Simulation summary

With r2SCAN, we obtain for K3SrF5 [P21/m, No. 11] a calculated band-gap energy of 6.42 eV.
With r2SCAN, we obtain for CuGaO3 [C2/m, No. 12] a heat of formation of -1.28 eV atom⁻¹.